Crystal & System & Theory & Remark & Result \\
\hline
PbSnI$_{6}$ & two-dimensional (2D) nanosheet, in-plane ε$_{xx}$ = ε$_{yy}$ = +1.2% & DFT (PBEsol) & doubtful & mean electron effective mass 1.41 m_e \\
ZnHgBr4 & sheet, +3.6% biaxial strain in its plane & SCAN & - & ionization energy 7.26 eV \\